{"formula": "La6AgGa", "sg": "C2/m", "case": "Zn substituting for Ag, 1 in 4", "xc": "DFT (r2SCAN)", "remark": "doubtful: it relaxed to a cell whose proportions differ from the given one's by over 8%", "substitutional energy [eV]": -0.17}
{"formula": "ZrRh5P", "sg": "P4/mmm, no. 123", "case": "neutral interstitial H (H(i)), 28-atom supercell, referenced to the pure elements", "xc": "PET-MAD-S 1.6 (machine-learned potential)", "E_form [eV]": -0.21}